Simulation summary

1. BaPt2CuGa4 in R-3m: DFT (r2SCAN) formation energy -0.57 eV atom⁻¹
2. GaAl5As5Sb in Pm, Se incorporated on the As sublattice (site 5 of 5), 1-in-20 replacement: AM05 (remark: doubtful: it includes the strain energy of another functional's geometry) ΔE_sub 0.42 eV